DFT results

Crystal  Space group  Functional  Atomic volume [Å^3/atom]
LiHSO4  P21  PBE  13.6